Simulation summary

With CCSD(T)//ωB97X-D3(BJ), we obtain for the process FeF(g) + e⁻ → Fe(g) + F⁺(g) + 2e⁻ (remark: not checked against measurements; a ground state's spin is unsure) a thermochemical onset at 0 K of 22.03 eV. With ωB97M-V//ωB97X-D3(BJ), we obtain for the gas-phase dissociative ionization e⁻ + GaMe2(OAc) → GaMe(OAc)⁺ + CH3 + 2 e⁻ (remark: not checked against measurements) a thermochemical onset at 0 K of 9.66 eV. Calculations on the reaction InFCl₂(g) + e⁻ → InCl₂⁻(g) + F(g) with B2GP-PLYP-D3(BJ)//ωB97X-D3(BJ) (remark: not checked against measurements) yield a thermochemical onset at 0 K of 1.06 eV. With CCSD(T)//ωB97X-D3(BJ), we obtain for H⁻ production by DEA to gas-phase CHF<sub>2</sub>CH<sub>2</sub> with CHF<sub>2</sub>CH as the neutral fragment (parent molecule: 2,2-difluoroethyl radical) (remark: not checked against measurements) a thermochemical onset at 0 K of 3.99 eV. With r²SCAN-D4//ωB97X-D3(BJ), we obtain for the gas-phase ion-pair formation e⁻ + RhCp(CO)(N2) → RhCp(CO)⁻ + N2⁺ + e⁻ (remark: not checked against measurements) a thermochemical onset at 0 K of 15.23 eV. Calculations on the AlCl₂⁺ + Br + 2e⁻ channel in electron ionization of gaseous AlCl₂Br with B2GP-PLYP-D3(BJ)//ωB97X-D3(BJ) (remark: not checked against measurements) yield a thermochemical onset at 0 K of 12.01 eV. With CCSD(T)//ωB97X-D3(BJ), we obtain for NH<sub>2</sub>⁻ formation from gaseous GaCl(NH<sub>2</sub>)<sub>2</sub> by electron-induced ion-pair dissociation, leaving GaCl(NH<sub>2</sub>)⁺ (remark: not checked against measurements) a thermochemical onset at 0 K of 10.57 eV. Calculations on the gas-phase dissociative electron attachment e⁻ + Zn(OSiMe3) → Zn + OSiMe3⁻ with B2GP-PLYP-D3(BJ)//ωB97X-D3(BJ) (remark: not checked against measurements) yield a thermochemical onset at 0 K of -0.85 eV. With ωB97M-V//ωB97X-D3(BJ), we obtain for the gas-phase ion-pair formation e⁻ + Mo(MeCp) → Mo⁺ + MeCp⁻ + e⁻ (remark: not checked against measurements) a thermochemical onset at 0 K of 7.55 eV. Calculations on the O-loss channel forming RuBr<sub>3</sub>⁻ in DEA to gaseous RuOBr<sub>3</sub> with ωB97M-V//ωB97X-D3(BJ) (remark: not checked against measurements; unsure, as CCSD(T) disagrees) yield a thermochemical onset at 0 K of 0.03 eV. Calculations on the gas-phase ion-pair formation e⁻ + cyclohexene → C6H9⁺ (SMILES [CH]1C=CCCC1) + H⁻ + e⁻ with CCSD(T)//ωB97X-D3(BJ) (remark: not checked against measurements) yield a thermochemical onset at 0 K of 9.88 eV. Calculations on the gas-phase dissociative ionization e⁻ + Mo(EtCp)H2 → Mo(EtCp)H + H⁺ + 2 e⁻ with r²SCAN-D4//ωB97X-D3(BJ) (remark: not checked against measurements; a ground state's spin is unsure) yield a thermochemical onset at 0 K of 16.46 eV. With r²SCAN-D4//ωB97X-D3(BJ), we obtain for the gas-phase dissociative ionization e⁻ + SnMe(OMe) → Sn(OMe)⁺ + CH3 + 2 e⁻ (remark: not checked against measurements) a thermochemical onset at 0 K of 8.77 eV. With CCSD(T)//ωB97X-D3(BJ), we obtain for the gas-phase dissociative electron attachment e⁻ + AlMe2(SH) → AlMe2⁻ + SH (remark: not checked against measurements) a thermochemical onset at 0 K of 3.24 eV. With ωB97M-V//ωB97X-D3(BJ), we obtain for the gas-phase dissociative electron attachment e⁻ + B(OMe) → B⁻ + OCH3 (remark: not checked against measurements) a thermochemical onset at 0 K of 5.99 eV. With B2GP-PLYP-D3(BJ)//ωB97X-D3(BJ), we obtain for the gas-phase dissociative ionization e⁻ + GaCl2(OiPr) → GaCl(OiPr) + Cl⁺ + 2 e⁻ (remark: not checked against measurements) a thermochemical onset at 0 K of 17.09 eV. With ωB97M-V//ωB97X-D3(BJ), we obtain for the gas-phase dissociative ionization e⁻ + Si(nBu)Cl2 → Si(nBu)Cl + Cl⁺ + 2 e⁻ (remark: not checked against measurements) a thermochemical onset at 0 K of 16.25 eV. Calculations on the gas-phase dissociative ionization e⁻ + Si(NMe2)2(OiPr) → Si(NMe2)(OiPr) + NMe2⁺ + 2 e⁻ with r²SCAN-D4//ωB97X-D3(BJ) (remark: not checked against measurements; a ground state's spin is unsure; the ion is taken intact, though it has a lower isomer) yield a thermochemical onset at 0 K of 10.52 eV. With PBE0-D3(BJ)//ωB97X-D3(BJ), we obtain for the gas-phase dissociative electron attachment e⁻ + Ti(MeCp)I3 → Ti(MeCp)I2⁻ + I (remark: not checked against measurements) a thermochemical onset at 0 K of 0.42 eV. Calculations on e + SnH<sub>2</sub> → H + SnH+ + 2e (dissociative ionization, gas phase) with B2GP-PLYP-D3(BJ)//ωB97X-D3(BJ) (remark: not checked against measurements) yield a thermochemical onset at 0 K of 9.76 eV. Calculations on the gas-phase dissociative ionization e⁻ + FeO2 → FeO⁺ + O + 2 e⁻ with r²SCAN-D4//ωB97X-D3(BJ) (remark: not checked against measurements; a ground state's spin is unsure) yield a thermochemical onset at 0 K of 13.30 eV. With CCSD(T)//ωB97X-D3(BJ), we obtain for the gas-phase dissociative electron attachment e⁻ + Nb(O)Me → NbMe + O⁻ (remark: not checked against measurements; some of this molecule's thresholds have a large triples correction) a thermochemical onset at 0 K of 6.36 eV. Calculations on e + ClF<sub>3</sub> → F + ClF<sub>2</sub>+ + 2e (dissociative ionization, gas phase) with PBE0-D3(BJ)//ωB97X-D3(BJ) (remark: not checked against measurements) yield a thermochemical onset at 0 K of 12.79 eV. Calculations on NH<sub>2</sub>⁻ formation from gaseous ZrCl(NH<sub>2</sub>)<sub>3</sub> by electron-induced ion-pair dissociation, leaving ZrCl(NH<sub>2</sub>)<sub>2</sub>⁺ with PBE0-D3(BJ)//ωB97X-D3(BJ) (remark: not checked against measurements) yield a thermochemical onset at 0 K of 10.00 eV.